Computed values

2H-SiC (P6₃mc), initial structure: wurtzite
functional: PET-MAD-S 1.6 (machine-learned potential)
relative energy E_rel (reference: R3m structure): 10.33 meV/atom